Task: estimate the r2SCAN meta-GGA result for IrScH$_3$ in P$\bar{3}$m1.
Answer: mass that it can give off as H2 1.26 %

Q: What does r2SCAN meta-GGA give for NaGaH4 in P21/c?
A: The mass that it can give off as H2 is 4.17 %.

Q: What does r2SCAN meta-GGA give for Li$_5$B$_7$H$_{26}$ in P2$_1$/c (species: H2, start: crystal)?
A: The mass that it can give off as H2 is 19.19 %.

Q: What does r2SCAN meta-GGA give for AlLiH$_4$ in Pban?
A: The mass that it can give off as H2 is 10.62 %.